At the LAK level, NbTaCN in P31m shows a theoretical band-gap energy of 0.00 eV.

At the MGGAC level, ordered Mg0.5Zn0.5Se in R3m (-2.4% biaxial strain in the (0001) plane) shows a theoretical band-gap energy of 3.15 eV.